Calculated properties

We ran transition-state theory on HSE06-D3(BJ)//r2SCAN+rVV10 with a CCSD(T) cluster correction on the reaction Br* + H* → HBr(g) (recombinative desorption) at two neighbouring rebonded atoms at a step's foot (Si-Br and Si-H) on otherwise Cl-terminated Si(001)-(2×1) with rebonded SB steps (in-plane supercell area 4.73 nm²) (remark: r2SCAN+rVV10 missed its lab check on barriers; the products lie above the transition state; the saddle may be that of another motion) and found that its lg(k/s⁻¹) at 400 °C is -8.2, its lg(k/s⁻¹) at 600 °C is -3.1, its lg(k/s⁻¹) at 800 °C is 0.1 and its lg(k/s⁻¹) at 1000 °C is 2.3.